Simulation summary

* scandium tin boride Sc3SnB in Pm-3m, No. 221, (1 0 0)-oriented surface: RPBE (remark: on the Sc2B side of (100), C next to Sc, H to B and Sc) E_a(CH4(g) dissociative adsorption, RPBE) 0.783 eV, RPBE transition-state energy for CH4 dissociation 0.78 eV, RPBE dissociative adsorption energy of CH4 (adjacent fragments) -0.60 eV
* neodymium copper germanide Nd3CuGe3 in C2/m, No. 12, (2 0 -1)-oriented surface: RPBE (remark: on (20−1), next to Nd) E_a(CH4(g) dissociative adsorption, RPBE) 1.439 eV, RPBE transition-state energy for CH4 dissociation 1.44 eV, RPBE dissociative adsorption energy of CH4 (adjacent fragments) 0.56 eV
* Pd4GeSb (1 1 4) surface in Pnma, No. 62: RPBE (remark: on (114), next to Pd) E_a(CH4(g) dissociative adsorption, RPBE) 1.42 eV, RPBE transition-state energy for CH4 dissociation 1.42 eV, RPBE dissociative adsorption energy of CH4 (adjacent fragments) 1.14 eV
* hafnium germanide Hf5Ge3 in P63/mcm, No. 193, (0001)-oriented surface: RPBE (remark: on the Hf side of (0001), next to Hf) E_a(CH4(g) dissociative adsorption, RPBE) 0.49 eV, RPBE transition-state energy for CH4 dissociation 0.49 eV, RPBE dissociative adsorption energy of CH4 (adjacent fragments) -0.99 eV